ruthenium metal (Ru) in P6₃/mmc, #194, rhodium atoms randomly occupying ruthenium lattice sites, concentration of 6.2 per 100 host sites by r2SCAN on PBEsol geometries → density of states at the Fermi level 0.88 states/(eV atom)
decomposition of adsorbed CCHCH₂CCCHCHC to adsorbed CCH₂CHC and adsorbed CCHCHC on Rh(211) with 5.6 preadsorbed O atoms per nm², surface cell area 1.07 nm² by RPBE//rev-vdW-DF2 (remark: not checked against measurements; the surface itself rearranges; the layer rearranges into a higher form than its reference, and a lower one may exist; the search may have missed a lower arrangement of the layer) → reaction energy relative to isolated adsorbed species, without coadsorbate interactions -0.12 eV